Simulation summary

Q: What does HSE06 hybrid DFT give for B(i)× in Y2TaPd9 [P4/mmm, no. 123] (24 atoms/cell)?
A: The density of states within about 0.4 eV of the Fermi level is 0.467 states/eV per atom.

Task: estimate the r2SCAN+D3(BJ) result for TiSnSe2Te2 [P2/m, no. 10].
Answer: volume 27.5 Å³/atom

Task: estimate the EV93 result for PdIn4(001) [P4/nbm, no. 125] (17.4 Å thick film).
Answer: density of states within about 0.2 eV of the Fermi level 0.455 states/eV per atom

Q: What does HISS give for PdNb2Te4Se2 [Cm, no. 8] (remark: doubtful: it includes the strain energy of another functional's geometry)?
A: The energy of mixing from PdNb2Se6 and PdNb2Te6 in the C2/m structure is 3.902 meV/atom.

Q: What does HSE06 hybrid DFT give for ordered Sr0.2Ca0.8S(100) [C2/m, no. 12] (17.5 Å thick film)?
A: The computed smallest direct gap is 2.205 eV.

Q: What does r2SCAN+rVV10 give for a neutral O interstitial in ScZr2InN [P4/mmm] (30-atom cell)?
A: The density of states within about 0.4 eV of the Fermi level is 0.564 states/eV per atom.

Q: What does optB88-vdW give for the (110) surface of Sc5Co4Cu [P4/mmm] (8.7 Å film) (remark: doubtful: it includes the strain energy of another functional's geometry)?
A: The surface energy is 1.90 J/m2.

Q: What does HISS+SOC give for an isolated sheet of MoSSe [Pnnm, no. 58] (2-layer-thick film)?
A: The ionization energy is 5.96 eV.